First-principles data

DFT (LDA) run on tetragonal Ca₄PbTe₅ (space group I4/mmm, No. 139) finished: m_h* (harmonic average over directions) = 0.173 mₑ
DFT-r2SCAN run on monoclinic BeZnCd₂SeTe₃ (space group Cm, No. 8) finished: m_h* (harmonic average over directions) = 0.294 mₑ, polycrystalline shear modulus in the Voigt-Reuss-Hill approximation = 20.08 GPa, VRH Young's modulus = 52.90 GPa, E_mix (ref. BeZn₃SeTe₃ and BeCd₃SeTe₃, both Cm) = 8.347 meV atom⁻¹, Hill-averaged Poisson ratio = 0.317, longitudinal sound velocity v_l (polycrystalline) = 3.686 km/s